## NO on fluorinated cubic bixbyite In2O3(111) with F_br at 3.4 nm⁻², undissociated, 0.56 molecules/nm²
r²SCAN+rVV10 results
remark: a self-trapped state could be lower; the gap nearly closes, so it's sensitive to the cell and method; a bond of the surface opens
shortest bond from adsorbate O to surface In: 2.36 Å
shortest bond from adsorbate N to surface O: 1.25 Å
largest change in N-O bond length on adsorption: 0.118 Å